With DFT (PBEsol), we obtain for NiCu in P6̄m2 a ΔE relative to the CuPt-type structure of 15.27 meV atom⁻¹.
Calculations on B11 TiCu with MACE-MPA-0 (machine-learned potential) yield a ΔE relative to the CuPt-type structure of -225.8 meV atom⁻¹.